Calculated properties

Task: estimate the DFT-r2SCAN result for the (11-20) surface of ClCu3S3Te (R3m) (terminated by CuTeSCl over Cu and, on the other side, terminated by Cu over 2 S).
Answer: mean surface energy 0.36 J/m² and mean tensile surface stress averaged over directions 0.1 N/m

Q: What does r²SCAN+rVV10 give for the (10-10) surface of caesium bismuth bromide (P-3m1) (terminated by CsBr over 2 Br, from the bulk band edges)?
A: The ionization energy is 6.0 eV.

Task: estimate the r²SCAN+rVV10 result for a random alloy of CdSe0.257Te0.743 (F-43m).
Answer: formation energy -0.6 eV per atom

Task: estimate the DFT-r2SCAN result for the (110) surface of RhScZn4 (F-43m) (terminated by a half layer of Zn over ScRhZn2, from the bulk band edges).
Answer: ionization energy 3.9 eV

Task: estimate the DFT-r2SCAN result for a neutral carbon monovacancy in C2SiV4 (Cmcm) (C-rich).
Answer: formation energy 1.8 eV

Task: estimate the DFT-r2SCAN result for a neutral O vacancy in BaBAsO5 (P3121) (site 6c at 0.15 0.58 0.32, O-rich).
Answer: formation energy 2.2 eV

Q: What does DFT-HSE06 give for the (210) surface of MgS (F-43m) (ending in half a plane of Mg over S, from the bulk band edges)?
A: The electron affinity is 2.6 eV.

Task: estimate the DFT-r2SCAN result for a self-trapped hole in Ag2BeS4Sn (I-4) (remark: no self-trapped carrier was found).
Answer: trapping energy 0.00 eV